r2SCAN+rVV10 gives the reaction O-H* + Ru(EtCp)(dmpd) → O-Ru(EtCp)* + Hdmpd (Ru(EtCp)(dmpd) = (2,4-dimethylpentadienyl)(ethylcyclopentadienyl)ruthenium) at a full inhibitor layer of (dimethylamino)trimethylsilane (bound by SiMe3(NMe2) + H* → SiC3H9* + C2H7N; 2.8 per nm²), less one molecule per cell, on non-crystalline SiO2 with 4.1 surface OH groups per square nanometer (lateral cell area: 1.45 nm²) (remark: not checked against measurements; one patch of a glass that a learned potential made; the slab has a lower form; the top may be a constrained point on the way into the layer) an energy of the transition state with respect to the separated reactants of 0.99 eV and a ΔETS, inhibited minus uninhibited surface, each at its best site of 1.55 eV.